DFT results

Q: What does LAK on r2SCAN geometries give for an In atom (bonded to 5 O at 2.08 to 2.31 Å) in In-Ga-Zn oxide (amorphous, 2:3:1 metal atomic ratio) (defect-free, melt-quenched sample 8) (remark: such values missed their lab check, which had only other elements; a learned potential made the glass)?
A: The quadrupole coupling C_Q of ¹¹⁵In is -181 MHz.

Q: What does r2SCAN with semicore states give for an In atom (bonded to 6 O at 2.07 to 2.34 Å) in In-Ga-Zn oxide (amorphous, 3:1:1 metal atomic ratio) (defect-free, melt-quenched sample 6) (remark: such values missed their lab check, which had only other elements; a learned potential made the glass)?
A: The quadrupole coupling C_Q of ¹¹⁵In is -256 MHz.

Task: estimate the r²SCAN result for an In atom (bonded to 5 O; 3.85 Å from the defect) at an O vacancy holding one H (charge -1; as H on metal; the missing O was bonded to 3 In and 1 Zn; nearest metals In at 1.6 Å, In at 2.0 Å, Zn at 2.3 Å, In at 2.7 Å and In at 3.6 Å) in non-crystalline In-Zn oxide of metal composition In:Zn = 1:3 (remark: such values missed their lab check, which had only other elements; a learned potential made the glass; it may ionize in a larger cell; metals trap two of the electrons, and in HSE06 such forms are almost never as stable as charge +1).
Answer: quadrupole coupling C_Q of ¹¹⁵In 224 MHz and field-gradient asymmetry η 0.85

Q: What does LAK on r2SCAN geometries give for an In atom (bonded to 6 O at 2.07 to 2.37 Å) in non-crystalline In-Ga oxide of metal composition In:Ga = 2:1 (defect-free, melt-quenched sample 8) (remark: such values missed their lab check, which had only other elements; a learned potential made the glass)?
A: The quadrupole coupling C_Q of ¹¹⁵In is -197 MHz.

Q: What does LAK on r2SCAN geometries give for an In atom (bonded to 6 O; 2.97 Å from the defect) at interstitial H (charge -1; as a hydroxyl; nearest metals Zn at 2.4 Å, Ga at 2.4 Å, Ga at 2.5 Å, Ga at 2.7 Å and In at 2.9 Å) in amorphous In-Ga-Zn oxide (In:Ga:Zn = 3:2:1) (remark: such values missed their lab check, which had only other elements; a learned potential made the glass; metals trap two of the electrons, and in HSE06 such forms are almost never as stable as charge +1; includes a lasting rearrangement of the glass)?
A: The quadrupole coupling C_Q of ¹¹⁵In is 137 MHz.

Q: What does r²SCAN give for an In atom (with a share of the trapped electrons; neighbours O at 2.15, 2.19, 2.25, 2.29 and 2.37 Å; nearest metal Zn at 2.88 Å; 2.88 Å from the defect) at interstitial H (charge -1; as a hydroxyl; nearest metals Zn at 2.5 Å, In at 2.7 Å, In at 2.9 Å, In at 2.9 Å and In at 3.1 Å) in non-crystalline In-Zn oxide of metal composition In:Zn = 5:1 (remark: such values missed their lab check, which had only other elements; a learned potential made the glass; it may ionize in a larger cell; metals trap two of the electrons, and in HSE06 such forms are almost never as stable as charge +1; includes a lasting rearrangement of the glass)?
A: The quadrupole coupling C_Q of ¹¹⁵In is -160 MHz and the field-gradient asymmetry η is 0.50.

Task: estimate the r2SCAN with semicore states result for an In atom (bonded to 6 O at 2.13 to 2.29 Å) in non-crystalline In-Zn oxide of metal composition In:Zn = 1:5 (defect-free, melt-quenched sample 5) (remark: such values missed their lab check, which had only other elements; a learned potential made the glass).
Answer: quadrupole coupling C_Q of ¹¹⁵In 188 MHz

Task: estimate the r2SCAN with semicore states result for an In atom (bonded to 6 O at 2.04 to 2.48 Å) in amorphous In-Zn oxide (In:Zn = 2:1) (defect-free, quenched sample 8) (remark: such values missed their lab check, which had only other elements; a learned potential made the glass).
Answer: quadrupole coupling C_Q of ¹¹⁵In 150 MHz

Q: What does LAK on r2SCAN geometries give for an In atom (bonded to 6 O; 2.68 Å from the defect) at interstitial H (charge -1; as a hydroxyl; nearest metals In at 2.6 Å, In at 2.7 Å, In at 2.7 Å, In at 2.9 Å and In at 3.5 Å) in In2O3 (amorphous) (remark: such values missed their lab check, which had only other elements; a learned potential made the glass; it may ionize in a larger cell; metals trap two of the electrons, and in HSE06 such forms are almost never as stable as charge +1; includes a lasting rearrangement of the glass)?
A: The quadrupole coupling C_Q of ¹¹⁵In is 242 MHz.

Q: What does LAK on r2SCAN geometries give for an In atom (bonded to 6 O; 2.69 Å from the defect) at interstitial H (charge +1; as a hydroxyl; nearest metals Ga at 2.6 Å, In at 2.7 Å, In at 2.7 Å, Ga at 3.0 Å and Zn at 3.4 Å) in InGaZnO4 (amorphous) (remark: such values missed their lab check, which had only other elements; a learned potential made the glass; includes a lasting rearrangement of the glass)?
A: The quadrupole coupling C_Q of ¹¹⁵In is -247 MHz.

Task: estimate the LAK on r2SCAN geometries result for an In atom (bonded to 5 O at 2.07 to 2.27 Å) in In-Ga-Zn oxide (amorphous, 10:1:1 metal atomic ratio) (defect-free, melt-quenched sample 7) (remark: such values missed their lab check, which had only other elements; a learned potential made the glass).
Answer: quadrupole coupling C_Q of ¹¹⁵In 158 MHz

Q: What does HSE06 on r2SCAN geometries give for an In atom (with a share of the trapped electrons; neighbours O at 2.12, 2.18, 2.18, 2.30 and 2.45 Å; nearest metal Ga at 3.12 Å; 2.07 Å from the defect) at an O vacancy (charge 0; the missing O was bonded to 2 In and 1 Ga; nearest metals In at 1.9 Å, In at 2.1 Å, Ga at 2.1 Å, In at 3.4 Å and In at 3.5 Å) in non-crystalline In-Ga oxide of metal composition In:Ga = 3:1 (remark: such values missed their lab check, which had only other elements; a learned potential made the glass; it may ionize in a larger cell)?
A: The quadrupole coupling C_Q of ¹¹⁵In is -202 MHz and the field-gradient asymmetry η is 0.48.

Task: estimate the LAK on r2SCAN geometries result for an In atom (bonded to 5 O; 3.41 Å from the defect) at interstitial H (charge -1; as H on metal; nearest metals Zn at 1.6 Å, Zn at 1.9 Å, In at 2.0 Å, Zn at 2.2 Å and In at 3.4 Å) in In-Ga-Zn oxide (amorphous, 5:1:6 metal atomic ratio) (remark: such values missed their lab check, which had only other elements; a learned potential made the glass; usually not the lowest form at this charge).
Answer: quadrupole coupling C_Q of ¹¹⁵In 169 MHz

Q: What does LAK on r2SCAN geometries give for an In atom (with a share of the trapped electrons; neighbours O at 2.06, 2.18 and 2.19 Å; nearest metal In at 2.74 Å; 4.54 Å from the defect) at interstitial H (charge -1; as a hydroxyl; nearest metals Zn at 2.4 Å, Zn at 2.5 Å, Ga at 2.5 Å, In at 2.8 Å and Ga at 3.0 Å) in In-Ga-Zn oxide (amorphous, 2:1:3 metal atomic ratio) (remark: such values missed their lab check, which had only other elements; a learned potential made the glass; metals trap two of the electrons, and in HSE06 such forms are almost never as stable as charge +1; includes a lasting rearrangement of the glass)?
A: The quadrupole coupling C_Q of ¹¹⁵In is -342 MHz and the field-gradient asymmetry η is 0.87.

Task: estimate the LAK on r2SCAN geometries result for an In atom (bonded to 5 O; 2.06 Å from the defect) at an O vacancy (charge +2; the missing O was bonded to 1 In and 2 Ga; nearest metals Ga at 1.7 Å, Ga at 1.8 Å, In at 2.1 Å, Ga at 2.9 Å and Ga at 3.2 Å) in non-crystalline In-Ga oxide of metal composition In:Ga = 1:1 (remark: such values missed their lab check, which had only other elements; a learned potential made the glass; includes a lasting rearrangement of the glass).
Answer: quadrupole coupling C_Q of ¹¹⁵In -305 MHz

Q: What does LAK on r2SCAN geometries give for an In atom (with a share of the trapped electrons; neighbours O at 2.13 and 2.17 Å; nearest metal Ga at 2.98 Å; 1.79 Å from the defect) at an O vacancy (charge 0; the missing O was bonded to 2 In and 2 Ga; nearest metals In at 1.8 Å, Ga at 2.1 Å, Ga at 2.1 Å, In at 2.6 Å and Ga at 3.3 Å) in amorphous In-Ga oxide (In:Ga = 1:2) (remark: such values missed their lab check, which had only other elements; a learned potential made the glass)?
A: The quadrupole coupling C_Q of ¹¹⁵In is -488 MHz and the field-gradient asymmetry η is 0.76.

Q: What does HSE06 on r2SCAN geometries give for an In atom (bonded to 6 O; 3.55 Å from the defect) at interstitial H (charge -1; as a hydroxyl; nearest metals Zn at 2.5 Å, Zn at 2.5 Å, Ga at 2.6 Å, Ga at 2.6 Å and Ga at 2.9 Å) in In-Ga-Zn oxide (amorphous, 1:2:1 metal atomic ratio) (remark: such values missed their lab check, which had only other elements; a learned potential made the glass; metals trap two of the electrons, and in HSE06 such forms are almost never as stable as charge +1; includes a lasting rearrangement of the glass)?
A: The quadrupole coupling C_Q of ¹¹⁵In is -132 MHz.

Task: estimate the r²SCAN result for an In atom (neighbours O at 2.04, 2.08, 2.09 and 2.16 Å; nearest metal Zn at 3.06 Å; 2.76 Å from the defect) at interstitial H (charge +1; as a hydroxyl; nearest metals In at 2.6 Å, In at 2.6 Å, In at 2.8 Å, Zn at 2.9 Å and Zn at 3.1 Å) in non-crystalline In-Zn oxide of metal composition In:Zn = 1:1 (remark: such values missed their lab check, which had only other elements; a learned potential made the glass).
Answer: quadrupole coupling C_Q of ¹¹⁵In -261 MHz and field-gradient asymmetry η 0.88

Q: What does HSE06 on r2SCAN geometries give for an In atom (neighbours O at 2.09, 2.12, 2.14 and 2.22 Å; H at 1.79 Å; nearest metal Zn at 3.03 Å; 1.79 Å from the defect) at an O vacancy with one H 2.5 Å away (charge -1; as H on metal; the missing O was bonded to 2 In, 1 Ga and 1 Zn; the metals nearest to the vacant site are In at 1.8 Å, In at 1.9 Å, Ga at 2.3 Å, Zn at 2.5 Å and Zn at 3.7 Å) in amorphous In-Ga-Zn oxide (In:Ga:Zn = 1:3:2) (remark: such values missed their lab check, which had only other elements; a learned potential made the glass; metals trap two of the electrons, and in HSE06 such forms are almost never as stable as charge +1)?
A: The quadrupole coupling C_Q of ¹¹⁵In is -109 MHz and the field-gradient asymmetry η is 0.64.

Q: What does r²SCAN give for an In atom (bonded to 6 O; 3.95 Å from the defect) at two interstitial H from a split H2 (charge 0; as one H on metal and a hydroxyl; the metals nearest to either H are Zn at 1.6 Å, In at 2.7 Å, In at 2.8 Å, Zn at 2.8 Å and In at 3.1 Å) in amorphous In-Ga-Zn oxide (In:Ga:Zn = 2:1:2) (remark: such values missed their lab check, which had only other elements; a learned potential made the glass)?
A: The quadrupole coupling C_Q of ¹¹⁵In is 169 MHz and the field-gradient asymmetry η is 0.73.